DFT-r2SCAN run on PtPdTe2Se2 (Pm) (remark: doubtful: it includes the strain energy of another functional's geometry) finished: E_form = -0.38 eV per atom
DFT-r2SCAN run on V2H (C222) finished: E_form = -0.19 eV per atom
DFT-PBE run on NaCl-type CeN finished: E_form = -1.47 eV per atom; vs experiment: formation enthalpy -326.4 kJ/mol (cubic, 298 K)
MACE-MPA-0 (machine-learned potential) run on TaMoC2 (R-3m) finished: E_form = -0.25 eV per atom
BLYP run on Pb3Ge5 (Cm) (remark: doubtful: it includes the strain energy of another functional's geometry) finished: E_form = 0.29 eV per atom
DFT-PBE run on Ge2Si5 (Imma) finished: E_form = 0.01 eV per atom
DFT-PBEsol run on TaSiC2 (P3m1), P3m1 order with 38% unlike pairs finished: E_form = 0.07 eV per atom
DFT (LDA) run on TiHfCN (P4/mmm) finished: E_form = -1.61 eV per atom
DFT (LDA) run on BaFe2P2I2 (Immm), spins ferromagnetic (remark: doubtful: it includes the strain energy of another functional's geometry) finished: E_form = -0.54 eV per atom
r²SCAN+rVV10 run on CaF2 (Fm-3m) finished: E_form = -4.29 eV per atom; vs experiment: formation enthalpy -1219.6 kJ/mol (fluorite, 298.15 K)
DFT-PBEsol run on Na2AgSbBr6 (Fm-3m) finished: E_form = -0.93 eV per atom
PBE+D3 run on SiAs2O7 (P63/m) finished: E_form = -1.49 eV per atom
PET-OMAD-S (machine-learned potential) run on Sc2AlN3 (Immm) finished: E_form = -1.76 eV per atom
DFT (LDA) run on Pd3TeSe5 (P31m) (remark: doubtful: it includes the strain energy of another functional's geometry) finished: E_form = -0.35 eV per atom
DFT-PBE run on MnIrB2P2 (P1) (remark: doubtful: it includes the strain energy of another functional's geometry) finished: E_form = -0.07 eV per atom
PBE+D3(BJ) run on LiGaTe2 (R3m) (remark: doubtful: it includes the strain energy of another functional's geometry) finished: E_form = -0.50 eV per atom